First-principles data

r2SCAN predicts that an In atom (bonded to 5 O; 3.67 Å from the defect) at an O vacancy (charge +2; the missing O was bonded to 4 In; nearest metals In at 2.0 Å, In at 2.2 Å, In at 2.3 Å, In at 3.0 Å and Ga at 3.2 Å) in amorphous In-Ga oxide (In:Ga = 3:1) (remark: not checked against measurements; a learned potential made the glass; without the cell's charged background, about 0.2 eV higher per unit of positive charge; with the core hole its sign may differ) has an initial-state In 1s binding-energy shift (relative to its element's mean in the defect-free film) of 0.66 eV and an initial-state In 1s binding-energy shift (relative to the same atom without the defect) of 0.54 eV.
r2SCAN predicts that an In atom (bonded to 6 O; 3.47 Å from the defect) at an O vacancy (charge +2; the missing O was bonded to 1 In and 3 Zn; nearest metals Zn at 1.8 Å, Zn at 2.4 Å, Zn at 2.5 Å, Zn at 2.9 Å and In at 3.2 Å) in amorphous phase of In-Ga-Zn-O with 5:1:6 cation stoichiometry (remark: not checked against measurements; a learned potential made the glass; without the cell's charged background, about 0.2 eV higher per unit of positive charge; with the core hole its sign may differ) has an initial-state In 1s binding-energy shift (relative to its element's mean in the defect-free film) of -0.76 eV and an initial-state In 1s binding-energy shift (relative to the same atom without the defect) of -0.41 eV.
r2SCAN gives an In atom (bonded to 5 O; 3.47 Å from the defect) at an O vacancy (charge 0; the missing O was bonded to 1 In and 3 Ga; nearest metals In at 1.5 Å, Ga at 1.6 Å, Ga at 2.7 Å, Ga at 2.7 Å and Ga at 3.1 Å) in amorphous oxide of In and Ga in the atomic ratio 1:1 (remark: not checked against measurements; a learned potential made the glass; includes a lasting rearrangement of the glass; with the core hole its sign may differ) an initial-state In 1s binding-energy shift (relative to its element's mean in the defect-free film) of 0.39 eV and an initial-state In 1s binding-energy shift (relative to the same atom without the defect) of 0.05 eV.
r2SCAN gives an In atom (with a share of the trapped electrons; neighbours O at 2.09, 2.09 and 2.11 Å; nearest metal Ga at 2.61 Å; 2.21 Å from the defect) at an O vacancy holding one H (charge -1; as H on metal; the missing O was bonded to 3 In and 1 Ga; nearest metals In at 2.2 Å, In at 2.2 Å, Ga at 2.6 Å, In at 2.9 Å and In at 3.0 Å) in amorphous phase of In-Ga-Zn-O with 4:1:1 cation stoichiometry (remark: not checked against measurements; a learned potential made the glass; metals trap two of the electrons, and in HSE06 such forms are almost never as stable as charge +1; includes a lasting rearrangement of the glass; without the cell's charged background, about 0.2 eV higher per unit of positive charge; with the core hole its sign may differ) an initial-state In 1s binding-energy shift (relative to its element's mean in the defect-free film) of 0.22 eV and an initial-state In 1s binding-energy shift (relative to the same atom without the defect) of 0.27 eV.
r2SCAN predicts that an In atom (bonded to 5 O; 2.84 Å from the defect) at interstitial H (charge +1; as a hydroxyl; nearest metals In at 2.7 Å, In at 2.7 Å, In at 2.8 Å, In at 2.8 Å and In at 2.9 Å) in amorphous In-Ga-Zn oxide (In:Ga:Zn = 10:1:1) (remark: not checked against measurements; a learned potential made the glass; without the cell's charged background, about 0.2 eV higher per unit of positive charge; with the core hole its sign may differ) has an initial-state In 1s binding-energy shift (relative to its element's mean in the defect-free film) of 0.54 eV and an initial-state In 1s binding-energy shift (relative to the same atom without the defect) of 0.19 eV.
r2SCAN gives an In atom (bonded to 4 O; 3.29 Å from the defect) at an O vacancy holding one H (charge -1; as H on metal; the missing O was bonded to 1 In, 1 Ga and 2 Zn; nearest metals Ga at 1.9 Å, Zn at 2.0 Å, In at 2.2 Å, Zn at 2.7 Å and Ga at 3.5 Å) in low-density a-InGaZnO4 (ρ = 5.53 g/cm³) (remark: not checked against measurements; a learned potential made the glass; it may ionize in a larger cell; metals trap two of the electrons, and in HSE06 such forms are almost never as stable as charge +1; without the cell's charged background, about 0.2 eV higher per unit of positive charge; with the core hole its sign may differ) an initial-state In 1s binding-energy shift (relative to its element's mean in the defect-free film) of 0.08 eV and an initial-state In 1s binding-energy shift (relative to the same atom without the defect) of -0.06 eV.
r2SCAN gives an In atom (bonded to 6 O; 2.89 Å from the defect) at interstitial H (charge -1; as a hydroxyl; nearest metals In at 2.6 Å, In at 2.6 Å, Zn at 2.7 Å, In at 2.7 Å and In at 2.9 Å) in amorphous oxide of In and Zn in the atomic ratio 1:1 (remark: not checked against measurements; a learned potential made the glass; it may ionize in a larger cell; metals trap two of the electrons, and in HSE06 such forms are almost never as stable as charge +1; without the cell's charged background, about 0.2 eV higher per unit of positive charge; with the core hole its sign may differ) an initial-state In 1s binding-energy shift (relative to its element's mean in the defect-free film) of -0.36 eV and an initial-state In 1s binding-energy shift (relative to the same atom without the defect) of 0.08 eV.
r2SCAN predicts that an In atom (bonded to 6 O; 3.90 Å from the defect) at an O vacancy (charge +2; the missing O was bonded to 3 Ga; nearest metals Ga at 2.0 Å, Ga at 2.2 Å, Ga at 2.3 Å, Ga at 3.2 Å and Ga at 3.9 Å) in amorphous oxide of In and Ga in the atomic ratio 1:5 (remark: not checked against measurements; a learned potential made the glass; without the cell's charged background, about 0.2 eV higher per unit of positive charge; with the core hole its sign may differ) has an initial-state In 1s binding-energy shift (relative to its element's mean in the defect-free film) of -0.06 eV and an initial-state In 1s binding-energy shift (relative to the same atom without the defect) of 0.26 eV.